Calculated properties

According to PBEsol, Zr4Zn3In (P4/mmm) has a volume per atom of 18.7 Å³/atom.

At the PET-MAD-S 1.6 (machine-learned potential) level, tetragonal KAgH$_2$F$_4$ (I422, tetragonal) shows an elastic modulus C$_{11}$ of 46.33 GPa, an elastic modulus C$_{12}$ of 64.02 GPa, an elastic modulus C$_{13}$ of 30.72 GPa, an elastic modulus C$_{33}$ of 65.25 GPa and an elastic modulus C$_{44}$ of 9.14 GPa.